Calculated properties

the reaction Rh(acac)(cod)* → Rh(acac)* + cod* on Rh(111) precovered with 10.2 H per nm², 1.57 nm² cell, acac: acetylacetonate, cod: 1,5-cyclooctadiene by rev-vdW-DF2 (remark: this method missed its lab check on clean surfaces' barriers; the clean surface's value is doubtful; only an estimate, as no saddle converged) => energy of the transition state less that on the clean surface, both relative to the gas 0.68 eV
AlCl3* → AlCl2* + Cl* on Al/Sc-terminated Al3Sc(111) with 2.5 acac per nm², 2.03 nm² cell, acac: acetylacetonate by r2SCAN+rVV10//rev-vdW-DF2 (remark: the same calculation in rev-vdW-DF2 missed its lab check on clean surfaces' barriers; the barrier may be too high, as the path starts above the reactants' lowest state; the clean surface's cell may differ in width) => energy of the transition state less that on the clean surface, both relative to the gas 0.63 eV